Calculated properties

With rev-vdW-DF2//r²SCAN+rVV10, we obtain for the ligand transfer F* + SiCl4 → Cl* + SiFCl3, which hands Cl to a top Zr atom (originally bonded to 5 F and 3 O) on fluorinated m-ZrO2(-111) with 18.0 F/nm² (1.33 nm² cell) (remark: not checked against measurements; the starting site has a lower form; the surface is metastable, as it has a lower form) an adsorption energy before reaction (negative if bound) of -0.35 eV, a reaction energy (from the separated reactants to the separated products) of -0.08 eV and a reaction energy (from the separated reactants to the adsorbed products, before desorption) of 0.20 eV.

With HSE06 on r²SCAN geometries, we obtain for an O atom (bonded to 1 In, 1 Ga and 1 Zn; 2.25 Å from the defect) at interstitial H (charge +1; as a hydroxyl; nearest metals In at 2.5 Å, Zn at 2.5 Å, Zn at 2.7 Å, Zn at 2.7 Å and In at 2.7 Å) in a-InGaZnO4 (cooling rate 270 K/ps) (remark: such values missed their lab check; a learned potential made the glass) a quadrupole coupling C_Q of ¹⁷O of 5.03 MHz.

Calculations on a free pair of neutral neon and hafnium atoms (lowest electronic state found, head-on collision, by centre-of-mass energy) with scalar-relativistic MP2 (remark: not checked against measurements; lacks spin-orbit coupling, which matters here) yield a distance of closest approach (at 1 eV) of 2.106 Å, a distance of closest approach (at 3 eV) of 1.770 Å, a distance of closest approach (at 10 eV) of 1.466 Å and a distance of closest approach (at 30 eV) of 1.211 Å.

Calculations on an O atom (bonded to 1 In and 2 Ga; 3.56 Å from the defect) at an O vacancy (charge 0; the missing O was bonded to 1 In and 2 Ga; nearest metals In at 1.6 Å, Ga at 1.7 Å, Ga at 2.9 Å, In at 3.1 Å and Zn at 3.4 Å) in a-In–Ga–Zn–O with cation ratio In:Ga:Zn = 1:2:1 with DFT-r2SCAN (remark: such values missed their lab check; a learned potential made the glass; includes a lasting rearrangement of the glass) yield a quadrupole coupling C_Q of ¹⁷O of 5.00 MHz and a field-gradient asymmetry η of 0.19.